Calculated properties

Calculations on CH<sub>3</sub>CH<sub>2</sub>CH<sub>2</sub>CH<sub>2</sub>(ads) → CH<sub>3</sub>CH<sub>2</sub>CH<sub>2</sub>CH(ads) + H(ads) on Al/Cu-terminated η2-CuAl(001) in the b < c < a axis setting with optB88-vdW//rev-vdW-DF2 (remark: the same calculation in rev-vdW-DF2 missed its lab check; the barrier may be too low, as DFT didn't follow the whole path) yield an E<sub>a</sub> from the adsorbed reactant of 1.90 eV. Calculations on a single Sc-for-Al substitution in the surface plane of RhAl(110) with mixed Al/Rh termination with rev-vdW-DF2 (remark: this method missed its lab check on pure metals) yield a substitution energy E<sub>sub</sub> (Sc on the Al site, elemental solid reference states) of -0.33 eV and an E<sub>seg</sub> (vs. equivalent site 4.3 Å deep, negative when this site is preferred) of -0.42 eV. Calculations on a defect pair of substitutional chlorine on the carbon site and substitutional boron on the carbon site (Cl<sub>C</sub>–B<sub>C</sub>) in 4H-SiC (space group P6<sub>3</sub>mc) (4H polytype, charge +1, spin 1/2, on the hexagonal site of C and the quasi-cubic site of C, about Cs symmetry, nucleus: C with 4 Si at 1.88 Å, 4.36 Å from the atom with the most spin) with DFT-HSE06 yield a smallest-magnitude principal value of the ¹³C hyperfine tensor of 18.1 MHz, an A(¹³C) principal value (second largest in magnitude) of 18.2 MHz, a largest-magnitude principal component of the carbon-13 HFC tensor of 23.4 MHz and a part of the ¹³C hyperfine constant a<sub>iso</sub> due to core-electron spin polarization of -1.44 MHz. With DFT-HSE06, we obtain for V_Si near the SiO<sub>2</sub>/4H-SiC(1-100) interface (site coordinated to 4 C in the 4H-SiC layer, at a distance of 3.7 Å from interface 1) (remark: one site in one model; the defect moves or rebonds away from this site; this method missed its lab check) an isotropic C-13 hyperfine coupling of the atom with the largest spin density, charge state 0 of 59.4 MHz. With optB88-vdW//rev-vdW-DF2, we obtain for bond scission in Ir(CH<sub>2</sub>CHCH<sub>2</sub>)(CO)<sub>3</sub>* to give Ir(CO)<sub>3</sub>* and CH<sub>2</sub>CHCH<sub>2</sub>* on Ir(211) with a pre-existing NH adlayer of density 7.7 nm⁻² (1.82 nm² surface supercell) (remark: the same calculation in rev-vdW-DF2 missed its lab check on clean surfaces' barriers; the barrier may be far too high, as the path may not begin at the reactant's lowest pose) an E<sub>a</sub>,app (from the gas-phase reactant) of -1.80 eV and a difference in gas-referenced transition-state energy between the covered and clean surfaces (covered − clean) of 1.81 eV. Calculations on the transition state of the gas-phase protolysis TaH3Cp2 + CH3CH2OH → TaH2(CH3CH2O)Cp2 + H2 (singlet path) with ωB97X-D3(BJ) yield a breaking Ta–H bond length of 2.12 angstrom, a Mayer bond order of the breaking Ta–H bond of 0.41, a breaking H–O bond length of 1.34 angstrom, a Mayer bond order of the breaking H–O bond of 0.26, a forming Ta–O bond length of 2.30 angstrom and a Mayer bond order (MBO) of the Ta–O bond being formed of 0.48. With r2SCAN+rVV10, we obtain for a regular Si-O bond near the interface of SiO2 on relaxed Si0.25Ge0.75(001) (2.1 Å into the amorphous SiO2 from interface 1, total charge 0, reaction: among the atoms of Si-O + H2, a step that breaks Si-O and H-H and forms Si-H and O-H) (remark: one path at one site in one model; a more direct path may be much lower; not checked against measurements) an activation barrier in the forward direction of 3.06 eV and a reverse activation energy of 1.15 eV. With LDA on r2SCAN+rVV10 geometries, we obtain for a free-standing Hf<sub>0.5</sub>Zr<sub>0.5</sub>O<sub>2</sub> slab (parent phase: tetragonal P42/nmc, orientation: (112), cation layers: 8) (indices based on a 3.6 × 3.6 × 5.2 Å unit cell, layered Hf/Zr ordering, 1 adsorbed NH<sub>3</sub> per face, 37 Å² surface cell) (remark: not checked against measurements; it may have no barrier to the lower form; sensitive to the arrangement of H; only metastable) an absolute vacuum-level difference between the two surfaces of 0.16 eV. With HISS, we obtain for Sr on Hf's site in HfO2 (space group Pca21) (net spin 0 μB at charge 0 and 1 μB at charge -1) (remark: a lower electronic state was found; one charge is never the lowest (negative U); from an extrapolated curve; such values missed their lab check) a lattice relaxation energy in charge state -1, starting from the relaxed structure of charge state 0 of 4.90 eV and a Huang–Rhys factor S for relaxation in charge state -1 from the geometry of charge state 0 of 190. Calculations on the gas-phase dissociative ionization e⁻ + GaCl2(NEtMe) → GaCl2 + NEtMe⁺ (rearranged) + 2 e⁻ with CCSD(T)//ωB97X-D3(BJ) (remark: not checked against measurements) yield a thermochemical threshold E<sub>th</sub>(0 K) of 8.54 eV. With optB88-vdW//rev-vdW-DF2, we obtain for Cu(CH<sub>3</sub>NC(CH<sub>2</sub>)NCH<sub>3</sub>)* ⟶ Cu* + CH<sub>3</sub>NC(CH<sub>2</sub>)NCH<sub>3</sub>* over the mixed Al/Cu termination of θ-phase CuAl<sub>2</sub>(101) (remark: this method puts whole depositions too far uphill) a Δ<sub>r</sub>E for separately adsorbed species of -0.04 eV. Calculations on aqueous [ScCl(H2O)5]²⁺ (octahedral, singlet) with B3LYP-D4/C-PCM with 12 explicit outer waters yield a d<sub>avg</sub>(Sc–Cl) of 2.417 angstrom, an average Sc–OH₂ bond length of 2.150 angstrom, a number of H-bonds donated by the solute to the outer waters of 9 and a number of hydrogen bonds donated to the solute by outer-shell water molecules of 1. With binary-encounter-Bethe (BEB) theory on G0W0 levels//ωB97X-D3(BJ), we obtain for gaseous PbI2 (name: lead diiodide) (remark: not checked against measurements; too low, as an outer core shell is left out) an electron energy E<sub>max</sub> at peak ionization cross section of 49 eV. Calculations on gaseous AsFCl (name: chlorofluoroarsenic) with G0W0@ωB97X-D3(BJ)//ωB97X-D3(BJ) (remark: not checked against measurements) yield a negative of the energy of occupied level 7 relative to vacuum, counted from the highest, degenerate levels grouped of 15.6 eV, a negative of the energy of occupied level 8 relative to vacuum, counted from the highest, degenerate levels grouped of 15.9 eV, a negative of the energy of occupied level 9 relative to vacuum, counted from the highest, degenerate levels grouped of 16.0 eV, a negative of the energy of occupied level 10 relative to vacuum, counted from the highest, degenerate levels grouped of 19.8 eV, a negative of the energy of occupied level 11 relative to vacuum, counted from the highest, degenerate levels grouped of 20.7 eV and a negative of the energy of occupied level 12 relative to vacuum, counted from the highest, degenerate levels grouped of 25.9 eV. With transition-state theory on HSE06-D3(BJ)//r2SCAN+rVV10 with a ωB97M-V cluster correction, we obtain for the reaction Si-H* + ZrI4 → Si-ZrI3* + HI (ligand exchange on a hydrogen-ended surface) on Si(100)-(2×1), with one H on each dimer atom (1.18 nm² cell) (remark: not checked against measurements) a log10 of the barrier-crossing rate in s⁻¹ per vacant site from the gas phase at 100 °C and 1 Torr of -16.1, a log10 of the barrier-crossing rate in s⁻¹ per vacant site from the gas phase at 200 °C and 1 Torr of -12.8, a log10 of the barrier-crossing rate in s⁻¹ per vacant site from the gas phase at 300 °C and 1 Torr of -10.5, a log10 of the barrier-crossing rate in s⁻¹ per vacant site from the gas phase at 400 °C and 1 Torr of -9.0, a log10 of the rate constant (s⁻¹) for reaction from the adsorbed state at 100 °C of -12.1 and a log10 of the rate constant (s⁻¹) for reaction from the adsorbed state at 200 °C of -6.9. With PBE0-D3(BJ)//ωB97X-D3(BJ), we obtain for the gas-phase dissociative electron attachment e⁻ + NbF4(NHtBu) → NbF4 + NHtBu⁻ (remark: not checked against measurements) a thermochemical threshold E<sub>th</sub>(0 K) of 2.62 eV. With DFT-HSE06, we obtain for substitutional technetium on the zirconium site (Tc<sub>Zr</sub>) in monoclinic ZrO<sub>2</sub> (space group P2<sub>1</sub>/c) (charge -1, spin 1, about C1 symmetry, nucleus: Zr with 7 O at 2.06 to 2.28 Å, 3.34 Å from the atom with the most spin) (remark: not checked against measurements) an e²qQ/h (⁹¹Zr) of -27.8 MHz and an EFG asymmetry (V<sub>xx</sub> − V<sub>yy</sub>)/V<sub>zz</sub> of 0.03. Calculations on a defect pair of substitutional lithium on the gallium site and substitutional calcium on the gallium site (Li<sub>Ga</sub>–Ca<sub>Ga</sub>) in beta-Ga<sub>2</sub>O<sub>3</sub> (space group C2/m) (charge -1, on the Ga site with 4 O at 1.84 to 1.87 Å and the Ga site with 6 O at 1.94 to 2.07 Å, atom: O with 1 O at 1.50 Å, 1 Li at 1.92 Å, 1 Ga at 2.01 Å and 1 Ca at 2.36 Å, 1.9 Å from the defect) with r2SCAN ΔSCF (remark: such values missed their lab check; less sure, as charge may have moved towards the hole) yield an O 1s BE shift referenced to the same crystallographic site in the pristine host of 1.20 eV, a ΔE<sub>B</sub>(O 1s) relative to the perfect-crystal O site average of 0.98 eV and a final-state term of the O 1s CLS (referenced to the equivalent site in the defect-free bulk) of 0.06 eV. Calculations on a Ga atom (bonded to 5 O; to 4 O without the defect; 2.55 Å from the defect) at interstitial H (charge +1; as a hydroxyl; nearest metals Zn at 2.4 Å, Zn at 2.5 Å, Ga at 2.6 Å, Zn at 2.7 Å and Ga at 3.0 Å) in a-GaZnO (Ga:Zn = 2:1) with DFT-r2SCAN (remark: such values missed their lab check; a learned potential made the glass; includes a lasting rearrangement of the glass) yield a ⁷¹Ga QCC (C_Q) of -15.9 MHz and an electric-field-gradient (EFG) asymmetry η of 0.62. With BEEF-vdW on rescaled rev-vdW-DF2 geometries, we obtain for the N/Cu(111) adlayer (9.9 nitrogen atoms per square nanometer) (remark: the same calculation in rev-vdW-DF2 missed its lab check on pure metals; the layer reconstructs the surface, and other reconstructions may be lower; metastable, as a structure with two adatoms bonded lies lower) a mean E<sub>ads</sub> per N from NH<sub>3</sub>(g) with release of 3/2 H<sub>2</sub>(g), negative for exothermic adsorption of 2.85 eV. Calculations on a defect pair of substitutional zirconium on the yttrium site and substitutional germanium on the yttrium site (Zr<sub>Y</sub>–Ge<sub>Y</sub>) in cubic Y<sub>2</sub>O<sub>3</sub> (space group Ia-3) (charge +1, spin 1/2, on the Y site with 6 O at a mean 2.28 Å and the Y site with 6 O at a mean 2.28 Å, about C1 symmetry, nucleus: Y with 6 O at 2.22 to 2.37 Å, 3.81 Å from the atom with the most spin) with PBEsol on HSE06 geometries (remark: this charge is never the stable one; the isotropic part lacks core polarization) yield an A<sub>iso</sub>(⁸⁹Y) of -9.02 MHz and an Y-89 axial HFCC b (A∥ = a<sub>iso</sub> + 2b) of -0.68 MHz. Calculations on an ordered monolayer of the amine C10H6F17N (R-NH2 → RNH2*, R = 1H,1H,2H,2H-perfluorodecyl) on bare MgO(100) (3.79 molecules per nm², 2 per cell) with rev-vdW-DF2 (remark: this kind of calculation missed its lab check; such tilts were far too large) yield a mean tilt angle θ of the tails relative to the surface normal of 24 degrees. With HSE06 (partly with r2SCAN force constants) + T-matrix and Boltzmann transport, we obtain for substitutional tungsten on the silicon site (W<sub>Si</sub>) in zinc blende GeSi (space group F-43m) (ordered structure, charge state -1, 1 unpaired electron, free-carrier scattering neglected, defect concentration 1 × 10²⁰ cm⁻³) (remark: the same calculation in r2SCAN missed its lab check on dopants that give free carriers; leaves out scattering by the defect's spin or reorientation; from a small supercell, whose images affect the defect strongly; the real, disordered material conducts heat much less well; the force constants are rough) a phonon thermal conductivity at 300 K with the defect's mass mismatch but unchanged force constants of 45.2 W/(m·K) and a phonon thermal conductivity at 300 K with defect-induced force-constant changes but no mass difference of 54.4 W/(m·K). With rev-vdW-DF2, we obtain for an ordered monolayer of the amine C10H6F17N (R-NH2 → RNH2*, R = 1H,1H,2H,2H-perfluorodecyl) on clean Rh(111) (remark: not checked against measurements; a small difference, which magnifies errors) a ΔE per added molecule (2.30 → 2.68 molecules/nm², ΔE < 0 favorable) of -1.9 eV and a ΔE per added molecule (2.68 → 3.22 molecules/nm², ΔE < 0 favorable) of -1.2 eV. Calculations on the aqueous cleavage of the Ti-O bond of Ti(OH)3-OSi(OH)3 (a cluster model of a silicate of Ti) by HF (3 further explicit waters, etchant at 1 mol/L, a path on which the metal first binds the new group) with PBE0-D3(BJ)/SMD//B3LYP-D4 (remark: this method missed its lab check; the metal has fewer neighbors than in many solids, so may react far more easily than its film; the metal may hold too few waters; ωB97M-V's barriers on metals are below measured ones; forms with a further bridge, which can be much lower, were left out) yield an overall free-energy barrier ΔG‡ (25 °C, largest climb from the reactants or any earlier minimum) of 39.8 kJ mol⁻¹ and a log10(k<sub>Eyring</sub>/s⁻¹) per bond at 25 °C with 1 mol/L etchant of 5.8. With rev-vdW-DF2, we obtain for the band of the symmetric C-H stretch of CH3 bonded to Si (3 modes per cell) at the reacting site before the step O-SiMe3* + AlMe3 → O-AlMe2* + SiMe4 (earlier: SiMe3(NMe2) binds at O-H and loses NMe2 as HNMe2) on OH-terminated α-cristobalite SiO<sub>2</sub>(101) with 4.9 single Si-OH groups per nm² (1.6 nm² supercell) (remark: such values missed their lab check in r2SCAN+rVV10) a harmonic vibrational frequency (intensity-weighted average) of 2931 cm^-1. With DFT-r2SCAN, we obtain for Fe on Ga's site next to a vacancy of Ga in wurtzite GaN (space group P63mc) (net spin 6 μB at charge -2 and 5 μB at charge -3, in a metastable form at charge -3) (remark: the spin is unsure; a lower electronic state was found; such energies were too low in their lab check) an E<sub>em</sub> for electron capture at q = -2 (vertical, if radiative) of 0.13 eV, a vertical optical transition energy for electron ionization at q = -3 of 0.98 eV, a photon energy of vertical emission on hole capture at charge -3, if radiative of 1.39 eV and a vertical optical transition energy for hole ionization at q = -2 of 2.23 eV. With DFT-r2SCAN, we obtain for an O atom (bonded to 2 In and 1 Ga; 3.32 Å from the defect) at an O vacancy holding one H (charge +1; as H on metal; the missing O was bonded to 2 In and 1 Ga; nearest metals Ga at 1.7 Å, In at 2.2 Å, In at 2.3 Å, Ga at 3.0 Å and Zn at 3.1 Å) in low-density non-crystalline InGaZnO<sub>4</sub> (mass density 4.75 g/cm³) (remark: not checked against measurements; a learned potential made the glass; without the cell's charged background, about 0.2 eV higher per unit of positive charge; with the core hole its sign may differ) an initial-state oxygen 1s core-electron binding energy minus its mean value in the film without defects of -0.35 eV and a ΔE<sub>B</sub>(O 1s, initial state) with respect to the same site in the defect-free cell of 0.12 eV. Calculations on the reaction SiCl3OC(CH3)(CHC(CH3)(O))* → acac* + SiCl3* on Sc/Si-terminated ScSi(010) (axes c < a < b) (acac: acetylacetonate) with harmonic transition-state theory on rev-vdW-DF2 (remark: this method missed its lab check on barriers; a lower, chelated state may have been missed; the path may rise further; it probably has a faster way to split; only an estimate, as no saddle converged) yield a log10 k<sub>fwd</sub> (s⁻¹) at 200 °C of 11.6, a log10 k<sub>fwd</sub> (s⁻¹) at 300 °C of 11.7 and a log10 k<sub>fwd</sub> (s⁻¹) at 400 °C of 11.8. Calculations on the post-reactive complex in the gas-phase reaction of PtF<sub>5</sub>I with HI to give PtF<sub>4</sub>I<sub>2</sub> and HF (total spin 1) with ωB97X-D3(BJ) yield a H–F separation for the bond created by the reaction of 1.00 angstrom and a Mayer bond order of the H–F bond formed in the reaction of 0.77. Calculations on AlAs (F-43m) with Te on 6.25% of the As sites (1.4×10²¹ cm⁻³) (periodic array of neutral dopants, at the undoped r2SCAN lattice, no spin-orbit coupling) with DFT-r2SCAN (remark: the same calculation in HSE06 missed its lab check) yield an E<sub>F</sub> − E<sub>V</sub> of 2.283 eV, a conduction-electron optical mass m<sub>opt</sub> of 0.437 mₑ and an unscreened plasma energy ħω_p of 2.08 eV. With r2SCAN-D4/SMD//B3LYP-D4, we obtain for the aqueous cleavage of the W-O bond of WO2(OH)-OWO2OH (a cluster model of WO3) by HF2⁻ with NH4⁺ (3 further explicit waters, etchant at 1 mol/L, its parts already together, a path on which the metal first binds the new group) (remark: this method missed its lab check; the vibrations don't confirm a saddle; includes the metal's uptake of water; the metal may hold too few waters; forms with a further bridge, which can be much lower, were left out) a Gibbs free energy of TS3 (W-O bond cleavage) relative to the separated reactants at 25 °C of -56.7 kJ mol⁻¹.